Q: What does r2SCAN+U give for NpMnRa$_{2}$O$_{6}$ (Fm-3m, no. 225)?
A: The magnetisation is 0.45 T.

Q: What does DFT (r2SCAN) give for AlPd$_{8}$Fe$_{2}$ (C2/m, no. 12)?
A: The site moments (Fe) is 3.48 μB.

Task: estimate the DFT (r2SCAN) result for pyrite-type platinum diphosphide (Pa-3, no. 205).
Answer: field gradient Vzz (P) 2.74 ×10²¹ V/m² and field gradient's asymmetry (P) 0.00

Task: estimate the DFT (r2SCAN) result for strontium gallium tantalate (Fm-3m, no. 225).
Answer: electron density of states mass 3.6 m_e, effective density of conduction states at 300 K 1.7e+20 per cm³, distance to the next conduction band 0.00 eV, hole mass 1.9 m_e, hole density of states mass 5.4 m_e and effective density of valence states at 300 K 3.1e+20 per cm³

Task: estimate the DFT (r2SCAN) result for Au$_{4}$ScSi$_{2}$ (Cmmm, no. 65).
Answer: elastic constant (C11) 152 GPa, elastic constant (C12) 126 GPa, elastic constant (C13) 91.2 GPa, elastic constant (C22) 178 GPa, elastic constant (C23) 127 GPa and elastic constant (C33) 159 GPa

Task: estimate the DFT (r2SCAN) result for MnAu3Zn4 (I4/mmm).
Answer: quadrupole coupling size (Zn) 1.48 MHz and highest NQR line (Zn) 0.436 MHz

Task: estimate the DFT (r2SCAN) result for Y4NiAl12 (Im-3m).
Answer: volume 18 Å³ per atom

Task: estimate the r2SCAN+rVV10 result for In$_{3}$Se$_{4}$ (R-3m, no. 166).
Answer: unscreened plasma energy of free electrons 3.38 eV, least unscreened plasma energy over polarisations 1.20 eV, lowest plasmon 15.51 eV, interband onset 1.11 eV, sunlight absorbed by an opaque piece 62 % and daylight through a 10 nm film 60 %